DFT results

GaSc2Al2N5 (space group C2) | HISS | bulk modulus K 190 GPa